MS1 run on FrRbK2BrCl3 in Pm finished: alloy formation enthalpy from the P2/m parent compounds FrRbK₂Cl₄ and FrRbK₂Br₄ = 1.826 meV atom⁻¹
MS1 run on FrRbK2Br3Cl in Pm finished: alloy formation enthalpy from the P2/m parent compounds FrRbK₂Cl₄ and FrRbK₂Br₄ = 1.709 meV atom⁻¹